Q: What does r²SCAN ΔSCF on r²SCAN+rVV10 geometries give for a surface Zr atom (bonded to 6 O, and to F of the adsorbate; 1.3 Å below the adsorbate-free surface's top heavy atom; one of 2 alike) beside intact adsorbed BF3 on bare monoclinic ZrO2(-111) (coverage 0.75 per nm²) (remark: its lab check passed, but had no case like this; its calibration, in a metal, may not carry over; less sure for a transition metal in a compound)?
A: The Zr 3d5/2 BE (vs. E_vac of the adsorbate-free surface, one-point calibration to experiment) is 186.93 eV.

Q: What does HSE06 ΔSCF on r²SCAN+rVV10 geometries give for a Zr atom (in Cl2Zr; bonded to 2 Cl, and to 3 O of the surface) of the adsorbed product of the step O-H* + O-ZrCl3* → (O)2ZrCl2* + HCl (earlier: ZrCl4 binds at O-H and loses Cl as HCl) on InGaZnO4 (amorphous, 6.9 surface OH per nm²) (surface concentration Γ = 0.86 nm⁻²) (remark: its lab check passed, but had no case like this; one small patch, and a learned potential made the glass; the surface is metastable, as it has a lower form; its calibration, in a metal, may not carry over; the product may have lower forms; less sure for a transition metal in a compound)?
A: The Zr 3d5/2 BE (vs. E_vac of the adsorbate-free surface, one-point calibration to experiment) is 185.91 eV.

Task: estimate the r²SCAN ΔSCF on r²SCAN+rVV10 geometries result for a Zr atom (in C9H24N3Zr; bonded to 3 N, and to N of the surface) of the adsorbed product of the step Zr(NEtMe)4 → Zr(NEtMe)3* + NEtMe* on bare, unpassivated (100) TiN (surface concentration Γ = 0.86 nm⁻²) (remark: its lab check passed, but had no case like this; its calibration, in a metal, may not carry over; the product may have lower forms; less sure for a transition metal in a compound).
Answer: Zr 3d5/2 binding energy (referenced to the Fermi level, calibrated to one measured line) 180.15 eV